PBEsol on HSE06 geometries run on MgO, sodium dopant on a magnesium site neighboring a boron dopant on a magnesium site, charge +1, spin 1/2, about C1 symmetry, nucleus: Mg with 6 O at 2.02 to 2.15 Å, 2.02 Å from the atom with the most spin finished: net spin within the atom's Voronoi cell = -0.003 electrons
RPBE on rescaled r2SCAN geometries run on TaAs (I41md), free-standing 1.17 nm thick (001) film, 8 atomic layers, unlike faces with the top one Ta-terminated, with 8.4 N atoms/nm² adsorbed in an ordered layer on the top face (remark: not checked against measurements) finished: adsorption energy per N atom relative to ½ N2 (negative = bound, no ZPE) = -1.10 eV
LAK on r2SCAN geometries run on amorphous indium gallium oxide with an atomic In:Ga ratio of 2:1, O atom (bonded to 1 In and 2 Ga; 2.49 Å from the defect) at interstitial H (charge -1; as H on metal; nearest metals In at 1.8 Å, Ga at 2.5 Å, Ga at 2.8 Å, Ga at 2.9 Å and Ga at 3.0 Å) (remark: such values missed their lab check; a learned potential made the glass; usually not the lowest form at this charge; includes a lasting rearrangement of the glass; the sign means little, as η is near 1) finished: ¹⁷O QCC (C_Q) = 4.44 MHz
r²SCAN run on amorphous indium zinc oxide with an atomic In:Zn ratio of 1:5, O atom (neighbours Zn at 1.88 Å (which has 4 O), Zn at 2.00 Å (4 O), In at 2.03 Å (5 O); 2.5 Å from the defect) at interstitial H (charge -1; as H on metal; nearest metals Zn at 1.7 Å, Zn at 1.7 Å, Zn at 2.1 Å, Zn at 2.6 Å and In at 3.1 Å) (remark: such values missed their lab check; a learned potential made the glass; usually not the lowest form at this charge) finished: ¹⁷O QCC (C_Q) = 4.40 MHz, electric field gradient asymmetry parameter = 0.82
HISS + one-dimensional multiphonon theory with HSE06 coupling run on zircon-type HfSiO4, nitrogen dopant on an oxygen site, M_tot = 2 μ_B at q = +3, M_tot = 1 μ_B at q = +2, metastable state at q = +2 (remark: one charge is never the lowest (negative U); the same atoms are lower as another defect; the spin is unsure; the repulsion is overstated; such values missed their lab check badly, and real capture can be far faster) finished: direct non-radiative multiphonon capture cross-section for holes at 300 K, defect initially in charge state +2 = 1.3e-21 cm²
optB86b-vdW on r2SCAN geometries run on Ta (P42/mnm), Rh migration by the interstitial mechanism (remark: the same calculation in r2SCAN missed its lab check) finished: E_saddle,max − E_sub = 4.32 eV
r²SCAN run on α-Ga2O3 (R-3c) with Zr on 1.56% of the Ga sites (6.5×10²⁰ cm⁻³), periodic array of neutral dopants, at the undoped r2SCAN lattice, no spin-orbit coupling (remark: the same calculation in HSE06 missed its lab check) finished: optical effective mass for E ∥ c (pure host, rigid bands, equal electron count) = 0.385 m0, optical effective mass normal to c of the undoped host at the same electron density in the rigid-band approximation = 0.368 m0
transition-state theory on HSE06-D3(BJ)//r2SCAN+rVV10 with a ωB97M-V cluster correction run on β-Si3N4(0001) with 6.0 Si-H and 6.0 NH per nm², etch step (*N)2(*NH)SiH + HF(g) → (*N)2SiHF···*NH2 (HF adding across the Si-N back bond (to *NH)), 1.50 nm² surface cell (remark: r2SCAN+rVV10 missed its lab check on barriers) finished: log10 of the reaction rate per free site in s⁻¹ from the gas phase at 1 Torr and 25 °C = -10.7, log10 of the reaction rate per free site in s⁻¹ from the gas phase at 1 Torr and 250 °C = -5.1, log10 of the reaction rate per free site in s⁻¹ from the gas phase at 1 Torr and 600 °C = -2.2, common logarithm of the rate coefficient in s⁻¹ for crossing the barrier from the adsorbed state at 25 °C = -7.8, common logarithm of the rate coefficient in s⁻¹ for crossing the barrier from the adsorbed state at 250 °C = 0.8, common logarithm of the rate coefficient in s⁻¹ for crossing the barrier from the adsorbed state at 600 °C = 5.3
HSE run on a-HfO2 on a-InGaZn4O7, O atom (bonded to 1 H at 0.98 Å, 1 Ga at 1.87 Å, 1 Zn at 2.22 Å and 1 In at 2.30 Å; bonded to the added H; 2.3 Å into the amorphous InGaZn4O7 from the interface) at a Zn vacancy with added H (charge +2; spin moment 1 μB; 2.5 Å into the amorphous InGaZn4O7 from the interface) in a stack (remark: one small model of the interface; includes a wider rearrangement of the stack; atoms move off their sites; the passivant doesn't stay bonded at the defect) finished: oxygen partial atomic charge (IAO scheme, ground state) = -0.81 e
ωB97M-V/SMD//B3LYP-D4 run on the aqueous cleavage of the Si-Ge bond of Si(GeH3)(SiH3)(OH)-GeH3 (a cluster model of SiGe) by HF, 3 further explicit waters, etchant at 1 mol/L, associative path (remark: this method missed its lab check; the change with temperature is unreliable; ωB97M-V's barriers for Ge and SiGe are far above those from measured etch rates) finished: Δ‡G at 80 °C (greatest increase from the reactants or any preceding local minimum) = 82.0 kJ/mol, log10 of the per-bond transition state theory rate in s⁻¹ at 80 °C in 1 M etchant = 0.7
HSE06 ΔSCF on r2SCAN geometries run on In-Ga-Zn oxide (amorphous, 3:2:1 metal atomic ratio), In atom (with a share of the trapped electrons; neighbours O at 2.10, 2.28 and 2.33 Å; H at 1.86 Å; nearest metal Ga at 2.60 Å; 1.84 Å from the defect) at an O vacancy with one H 2.3 Å away (charge -1; as H on metal; the missing O was bonded to 2 In and 2 Ga; the metals nearest to the vacant site are In at 1.8 Å, Ga at 2.2 Å, In at 2.4 Å, Ga at 2.4 Å and In at 2.8 Å) (remark: not checked against measurements; a learned potential made the glass; metals trap two of the electrons, and in HSE06 such forms are almost never as stable as charge +1; without the cell's charged background, about 0.2 eV higher per unit of positive charge) finished: In 3d core-level shift (CLS) from the mean In binding energy in the pristine film = -0.38 eV
HSE06 at r2SCAN's lattice run on GaN, fluorine dopant on a nitrogen site neighboring a beryllium dopant on a gallium site, q = +1, point group Cs finished: average Be–N bond length over 3 bonds to the defect Be = 1.710 Å, average F–Ga bond length over 3 bonds to the defect F = 2.122 Å
G0W0@ωB97X-D3(BJ)//ωB97X-D3(BJ) run on gaseous c-C5HF7, name: 1,3,3,4,4,5,5-heptafluorocyclopentene (remark: not checked against measurements) finished: ionization energy of occupied level 23, counted from the highest, degenerate levels grouped = 28.6 eV, ionization energy of occupied level 24, counted from the highest, degenerate levels grouped = 38.4 eV, ionization energy of occupied level 25, counted from the highest, degenerate levels grouped = 39.9 eV, ionization energy of occupied level 26, counted from the highest, degenerate levels grouped = 40.6 eV
LDA run on layered hexagonal Al0.75Sc0.25N with Zr donors on 6.25% of the cation sublattice and compensating metal-site vacancies on 2.08% of it, flat layers imposed, epitaxially strained to the (0001) plane of the wurtzite phase at -3% biaxial strain, single Al32Sc12Zr3N48 SQS (remark: not checked against measurements) finished: a-axis lattice parameter = 3.162 Å, c lattice parameter = 4.587 Å
harmonic transition-state theory on optB88-vdW//rev-vdW-DF2 run on SiH2I2* dissociation into SiH2I* and I* on Si-terminated TaSi2(10-12) with 9.2 preadsorbed Cl atoms per nm², surface cell area 1.53 nm² (remark: the same calculation in rev-vdW-DF2 missed its lab check on clean surfaces' barriers; the surface itself rearranges; the layer rearranges into a higher form than its reference, and a lower one may exist; the layer has a lower arrangement that the search missed; the barrier may be too high, as the path starts above the reactants' lowest state; counts from the reactant's rearranged layer; the top may be too high, as its layer is in a higher form than the reactant's; may include a further rebuilding of the surface; the layer is metastable; DFT didn't follow the whole path) finished: 300 °C reverse rate constant per site at unit coverages, log10(k/s⁻¹) = -0.8
PBEsol ΔSCF on r2SCAN+rVV10 geometries run on OH-terminated α-Al2O3(0001) with terminal and bridging OH densities of 5.1 and 5.1 nm⁻², respectively, N atom (bonded to 2 H and C, and to Al of the surface; donating an H bond to O) of intact adsorbed aniline, at a coverage of 0.73/nm² (remark: at best metastable, as a reacted form is lower; a bond of the surface opens) finished: N 1s core ionization energy (relative to the vacuum level of the surface with no adsorbate, calibrated using one experimental peak) = 406.45 eV